First-principles data

formula & system & functional & remark & ¹³⁹La A-tensor principal component (smallest in magnitude) [MHz] & ¹³⁹La A-tensor principal component (intermediate in magnitude) [MHz] & principal ¹³⁹La hyperfine coupling of largest magnitude [MHz] \\
\hline
hexagonal lanthanum(III) oxide & defect pair of an O vacancy defect and a F atom occupying an O lattice site, charge -2, spin 3/2, on the O site with 6 La at a mean 2.73 Å and the O site with 4 La at a mean 2.39 Å, about Cs symmetry, nucleus: La with 6 O at 2.31 to 2.73 Å and 1 F at 2.96 Å, 3.83 Å from the atom with the most spin & DFT-HSE06 & hardly checked against measurements for such a metal; the ground state is unsure; the orbital term is left out, and may be large; the isotropic part lacks core polarization & 72.3 & 72.4 & 98.3 \\